Calculated properties

| Compound | Symmetry | Functional | Result | observed |
|---|---|---|---|---|
| C | Fmmm | r2SCAN+D3 | density 2.24 g/cm³; energy above competing phases 2 meV/atom; states at Fermi level 0.01 per eV per atom | C (phase not stated): density = 2266 kg/m³ |
| EuOs<sub>2</sub>B<sub>2</sub> | Fddd | r²SCAN | density 12.28 g/cm³; energy above competing phases 7 meV/atom; cohesive energy 6.53 eV/atom; states at Fermi level 0.82 per eV per atom | - |
| Ti<sub>2</sub>Fe<sub>4</sub>GaAs | P4/mmm | r²SCAN | density 8.15 g/cm³; energy above competing phases 175 meV/atom; cohesive energy 4.46 eV/atom | - |
| RbKO | R-3m | vdW-DF3-opt2 | density 3.04 g/cm³ | - |
| YMgPt2Sn | P3m1 | GGA-PBE | density 9.53 g/cm³; cohesive energy 4.84 eV/atom; states at Fermi level 0.47 per eV per atom | - |
| Cs<sub>7</sub>Fe<sub>2</sub>F<sub>11</sub> | I4/mmm | r2SCAN+U | density 4.79 g/cm³ | - |
| NiGeS | Pca2<sub>1</sub> | r2SCAN+rVV10 | density 6.18 g/cm³; cohesive energy 4.45 eV/atom | - |
| Cs<sub>2</sub>CoFeSe<sub>4</sub> | C2 | r2SCAN+rVV10 | density 4.70 g/cm³; cohesive energy 3.65 eV/atom | - |
| Sr<sub>3</sub>CaB<sub>8</sub>O<sub>16</sub> | P1 | r²SCAN | density 3.88 g/cm³; energy above competing phases 6 meV/atom; cohesive energy 6.58 eV/atom | - |
| La<sub>8</sub>Sb<sub>3</sub>I<sub>8</sub> | P-3m1 | r²SCAN | density 5.16 g/cm³; energy above competing phases 57 meV/atom; cohesive energy 4.11 eV/atom; states at Fermi level 0.46 per eV per atom | - |
| MnRu | Pnma | r²SCAN | density 9.62 g/cm³; energy above competing phases 49 meV/atom; cohesive energy 4.84 eV/atom; states at Fermi level 0.95 per eV per atom | - |
| Cs<sub>2</sub>NaSbF<sub>6</sub> | Fm-3m | r2SCAN+rVV10 | density 4.78 g/cm³; cohesive energy 3.93 eV/atom | - |
| PClF<sub>2</sub> | Pnma | r2SCAN+D4 | density 2.07 g/cm³; energy above competing phases 51 meV/atom | - |
| Co<sub>2</sub>PdS<sub>3</sub> | P4<sub>2</sub>/mmc | r2SCAN+rVV10 | density 4.96 g/cm³; energy above competing phases 25 meV/atom; cohesive energy 4.41 eV/atom | - |
| Tl<sub>2</sub>Mn<sub>2</sub>O<sub>7</sub> | Fd-3m | r2SCAN+U | density 8.58 g/cm³; energy above competing phases -29 meV/atom | - |
| RuC<sub>3</sub>O<sub>4</sub>Br<sub>2</sub> | Cm | r2SCAN+rVV10 | density 3.18 g/cm³; cohesive energy 5.27 eV/atom | - |